## Hf7Ni6 in R-3m
PBEsol results
density of states within about 0.4 eV of the Fermi level: 0.972 states/eV per atom

## MgLaYAl in F-43m, cubic
optB88-vdW results
density of states within about 0.4 eV of the Fermi level: 0.748 states/eV per atom

## ordered NbMo0.5W0.5O5 in P-4m2, tetragonal
SCAN results
density of states within about 0.4 eV of the Fermi level: 0.296 states/eV per atom

## Ti2VSn in P4_2/mmc, tetragonal
r2SCAN+rVV10 results
density of states within about 0.4 eV of the Fermi level: 0.953 states/eV per atom
largest spin moment on one atom: 2.008 μB

## Hf3Ti2Se7Te3 in P3m1
r2SCAN+rVV10 results
density of states within about 0.4 eV of the Fermi level: 0.301 states/eV per atom

## Ni3O8 in R-3, rhombohedral
PBEsol results
density of states within about 0.4 eV of the Fermi level: 0.479 states/eV per atom
spin polarisation near the Fermi level: 16.16 %
largest spin moment on one atom: 0.902 μB

## ordered PtSe1.2Te0.8 in P-3m1, trigonal
rev-vdW-DF2 results
density of states within about 0.4 eV of the Fermi level: 0.360 states/eV per atom

## ordered Mg6ZnIn1.5Ga0.5 in P-6, hexagonal, +3% (10-10) biaxial strain, out-of-plane dimension fixed
PBEsol results
density of states within about 0.4 eV of the Fermi level: 0.409 states/eV per atom
energy relative to the unstrained cell: 11.70 meV/atom
mean in-plane stress, positive in tension: 2.651 GPa

## Re3PtS4Te4 in R3m
LDA results
density of states within about 0.4 eV of the Fermi level: 0.419 states/eV per atom

## ordered W0.5Mo0.5ReTe4 in Imm2, orthorhombic
SG4 results
remark: doubtful: the average over energy may be far from the value at the Fermi level itself, and can even change the other way
density of states within about 0.4 eV of the Fermi level: 0.569 states/eV per atom

## GeGa4STe6 in P-3m1, on the lattice of GeIn4STe6
optB88-vdW results
density of states within about 0.4 eV of the Fermi level: 0.474 states/eV per atom

## BaSb4O6 in P4/mmm, tetragonal
HSE06 results
density of states within about 0.4 eV of the Fermi level: 0.101 states/eV per atom

## HfTa2Cu3Zn6 in Cmm2
HSE06 results
density of states within about 0.4 eV of the Fermi level: 0.371 states/eV per atom

## TaNbO4 in Pmn21
LAK results
density of states within about 0.4 eV of the Fermi level: 0.413 states/eV per atom

## Ba6Bi3N2 in I4/mmm, +2% uniaxial strain along [110], other dimensions held
HISS results
remark: doubtful: it relaxed to a cell whose proportions differ from the given one's by over 8%
density of states within about 0.4 eV of the Fermi level: 0.482 states/eV per atom
energy relative to the unstrained cell: 2.462 meV/atom
uniaxial stress, positive in tension: 1.062 GPa

## CrTiN2 in Cm, monoclinic
r²SCAN results
density of states within about 0.4 eV of the Fermi level: 0.263 states/eV per atom
largest spin moment on one atom: 2.323 μB

## ordered Hf0.5Zr0.5Ni2 in P-3m1, trigonal
OFR2 results
density of states within about 0.4 eV of the Fermi level: 0.972 states/eV per atom

## Zr2CrWTa4C8 in P-1, triclinic
vdW-DF-cx results
density of states within about 0.4 eV of the Fermi level: 0.353 states/eV per atom
spin polarisation near the Fermi level: 0.39 %
largest spin moment on one atom: 2.000 μB

## ordered TaW0.25Mo0.75 in Pmmm, orthorhombic
r2SCAN-L results
density of states within about 0.4 eV of the Fermi level: 0.810 states/eV per atom

## WNi2Si3 in Pmc2_1, orthorhombic, +1.5% (100) biaxial strain, out-of-plane dimension fixed
r²SCAN results
density of states within about 0.4 eV of the Fermi level: 0.254 states/eV per atom
energy relative to the unstrained cell: 7.020 meV/atom
mean in-plane stress, positive in tension: 5.787 GPa

## V4GaS8 in F-43m, cubic, +1.5% (001) biaxial strain, out-of-plane dimension fixed
PBEsol results
density of states within about 0.4 eV of the Fermi level: 0.653 states/eV per atom
energy relative to the unstrained cell: 4.420 meV/atom
mean in-plane stress, positive in tension: 2.872 GPa

## Ni6Ag2Sn4BiSb in P1
PBEsol results
density of states within about 0.4 eV of the Fermi level: 0.488 states/eV per atom

## Sn6AlGa2N3 in C2/m, monoclinic
r2SCAN+SOC results
density of states within about 0.4 eV of the Fermi level: 0.311 states/eV per atom

## Ti2Nb2RuAl7 in Imm2, orthorhombic
r²SCAN results
density of states within about 0.4 eV of the Fermi level: 0.527 states/eV per atom

## NbSn4S8Se2 in P3m1, trigonal
r2SCAN+rVV10 results
density of states within about 0.4 eV of the Fermi level: 0.154 states/eV per atom

## In5C3As in P6_3mc, hexagonal
revTPSS results
density of states within about 0.4 eV of the Fermi level: 0.136 states/eV per atom

## CaIn5O8 in F-43m, cubic, at p = 10 GPa
r²SCAN results
density of states within about 0.4 eV of the Fermi level: 0.082 states/eV per atom

## C2Cl4N3Bi in Cmcm, orthorhombic
r2SCAN+D3(BJ) results
density of states within about 0.4 eV of the Fermi level: 0.474 states/eV per atom

## platinum(II) bromide (PtBr2) in Pa-3, cubic
HSE06 results
density of states within about 0.4 eV of the Fermi level: 0.417 states/eV per atom

## CaHfN2 in Imma, orthorhombic, C2/m-ordered
r²SCAN results
density of states within about 0.4 eV of the Fermi level: 0.073 states/eV per atom
energy relative to the R-3m order: 176.9 meV/atom

## Sr4Ru2CoNiSi4 in C2, monoclinic
optPBE-vdW results
density of states within about 0.4 eV of the Fermi level: 0.657 states/eV per atom

## Pt2Al in Pmma, orthorhombic, +3% equibiaxial strain in (001)
HSE06 results
density of states within about 0.4 eV of the Fermi level: 0.185 states/eV per atom